The neutral V_Al defect in zinc blende AlP (54-atom supercell, P-rich conditions) was studied in GGA-PBEsol (remark: doubtful), where its formation energy equals 3.84 eV.
The (11-20) surface of TiMoN2 (space group P-6m2) (8.6 Å film) was studied in GGA-PBE, where its density of states within about 0.2 eV of the Fermi level equals 0.655 states/eV per atom.
Within GGA-PBEsol, the Te_Cl defect in ordered Cs0.5Rb0.5Cl (space group P4/mmm) (1 out of 16) is found to have a net spin moment of the cell of 0.995 μB.
Within r²SCAN, the neutral V_C defect (site 1 of 2) in Pb4C3Ge (space group P-4m2) (supercell of 32 atoms) is found to have a mean outward shift of the defect site's first shell of neighbours of -0.193 Å and a largest shift of a host atom of 0.495 Å.
Al3PAsSb (space group Cm) was studied in GGA-PBE, where its computed band gap equals 0.90 eV.
FePdNi2 (space group P4/mmm) was studied in r²SCAN, where its lattice constant a equals 3.660 Å and its lattice constant c equals 3.615 Å.
Within GGA-PBEsol, the Al_Si defect (next to 5 Si and 5 W) in ordered WGe0.5Si1.5 (space group Aem2) (with 16.7% aluminum) is found to have a density of states within about 0.4 eV of the Fermi level of 0.234 states/eV per atom.
The Sc_Ti defect in TiNbSiGe (space group Cm) (1 out of 8) was studied in GGA-PBE, where its density of states within about 0.4 eV of the Fermi level equals 0.497 states/eV per atom.
Within PW91, ordered MoGe0.5Si1.5 (space group Amm2) (remark: doubtful) is found to have a density of states within about 0.2 eV of the Fermi level of 0.092 states/eV per atom.
Within GGA-PBEsol, the In_Nb defect in NbSiC2 (space group P3m1) (1 out of 9) is found to have a density of states within about 0.4 eV of the Fermi level of 0.360 states/eV per atom.
Within LDA, Cu2ZrP2 (0001) (space group P-3m1) (film 12.2 angstroms in thickness) (remark: doubtful: it includes the strain energy of another functional's geometry) is found to have a surface energy of 0.88 J/m2.
ordered CaSe0.5Te0.5 (11-20) (space group R3m) (film 9.5 angstroms in thickness) was studied in r²SCAN, where its surface energy equals 0.41 J/m2.